Simulation summary

When In3Al2GaN6 (P31m) is calculated with PBE+D3(BJ) (remark: doubtful: it includes the strain energy of another functional's geometry), the E_mix (ref. InGaN2 and InAlN2, both P3m1) is -2.404 meV/atom.

We ran r²SCAN on the (0001) surface of HfNi3 (P63/mmc) (10.7 Å film) (remark: doubtful: it includes the strain energy of another functional's geometry) and found that its surface energy σ is 2.28 J/m^2.

When the tetragonal ThPt2Si2(100) surface (P4/nmm) (4.3 Å thick film) is calculated with r²SCAN+SOC, the computed Eg is 0.00 eV.

When neutral Mg on the Zn site in monoclinic MgZnSi2N4 (P2_1) (32-atom host supercell) is calculated with HSE06@PBE, the computed widest band gap in the vicinity of the Fermi level is 5.230 eV and the computed highest occupied to lowest unoccupied eigenvalue gap is 5.230 eV.

When a neutral Si vacancy (site 2 of 2) in MoSi2C3 (P3m1) (24-atom cell, from the pure elements) is calculated with PET-OMat-S (machine-learned potential), the E_f is 4.92 eV.

When triclinic SrFe2P4O14 (P-1) is calculated with PBE0 (remark: not the ground state), the computed widest band gap in the vicinity of the Fermi level is 4.501 eV, the computed highest occupied to lowest unoccupied eigenvalue gap is 4.501 eV and the largest local magnetic moment (spin contribution) is 4.104 μ_B.

When tetragonal Ca4AsSbO (I4mm) is calculated with GGA-PBEsol, the bulk modulus K is 54 GPa.

When monoclinic ordered Sn0.5Si0.5O2 (P2) is calculated with GGA-PBEsol, the electron effective mass is 0.54 m0.

We ran HSE03 on a Nb-for-Mo substitution in α-Na2MoO4 (1 of 8 replaced) and found that its computed widest band gap in the vicinity of the Fermi level is 4.699 eV, its computed highest occupied to lowest unoccupied eigenvalue gap is 0.586 eV, its total magnetization of the cell is 1 μ_B and its largest local magnetic moment (spin contribution) is 0.230 μ_B. In the lab, undoped Na2MoO4 (Fd-3m) shows an optical gap of 4.57 eV (absorption edge from [F(R)hv]^2 plot, UV-Vis diffuse reflectance).

When trigonal TaWMo3P5 (P3m1) is calculated with LAK, the D(E) averaged from about 0.4 eV below to about 0.4 eV above EF is 0.374 states/eV per atom.

We ran SevenNet-0+D3(BJ) (machine-learned potential) on neutral Ga on the As site in zincblende GaAs (54-atom simulation cell, As-rich chemical potentials) and found that its E_f is 1.92 eV.

When Sc substituting for Zr in ZrW2 (Fd-3m) (12.5% Sc) is calculated with r²SCAN, the D(E) averaged from about 0.4 eV below to about 0.4 eV above EF is 0.493 states/eV per atom.